DFT results

ordered Ge0.5Si0.5O2(110) surface (space group I41md), thickness t = 4.4 Å | HSE06@PBE | calculated band gap 4.82 eV
CdInAlO4(11-20) surface (space group R3m), thickness t = 5.0 Å | PBE+D3 | calculated band gap 1.01 eV